DFT results

crystal  space group  method  volume per atom [Å³/atom]
HfFeSi  Pnma  r2SCAN  14.9